Crystal, Space group, Theory, Atomic volume [Å3/atom]
TcCoO3, R-3, r²SCAN+U, 10.8